According to r²SCAN+D3(BJ), the (110) surface of NH4At (P-43m) (9.2 Å film) has a computed band gap of 2.87 eV.
At the r²SCAN+SOC level, CaHgO2(11-20) surface (R-3m, #166) (slab thickness = 7.1 Å) (remark: doubtful: it includes the strain energy of another functional's geometry) shows a surface energy of 0.66 J/m2.
At the HSE03 level, Pb4SnSTe4(010) surface (Cm, #8) (slab thickness = 6.9 Å) (remark: doubtful: it includes the strain energy of another functional's geometry) shows a surface energy of 0.36 J/m2.
At the GGA-PBEsol level, ordered Ge0.5Si0.5O2(010) surface (Pc, #7) (slab thickness = 7.1 Å) shows an ionization potential of 8.04 eV.